Within r2SCAN ΔSCF on r2SCAN+rVV10 geometries, a surface O atom (bonded to Si, and to Si of the adsorbate; 2.3 Å below the adsorbate-free surface's top heavy atom) beside reacted SiCl4 (split into Cl3Si (on O) and Cl (on Si)) on amorphous SiO2 surface with Si-CH3 species at an areal density of 4.1 nm⁻² (coverage 0.69 per nm²) (remark: its lab check passed, but had no case like this; one small patch, and a learned potential made the glass; other products may be lower) is found to have an O 1s core-level binding energy (CLBE, from the surface's pre-adsorption vacuum level, aligned to one measured peak) of 537.62 eV, an EB(O 1s) − EB(substrate O 1s) of 0.29 eV, a ΔBE_initial(O 1s) vs. substrate peak of 0.34 eV and a ΔBE_final(O 1s) vs. substrate peak of -0.05 eV.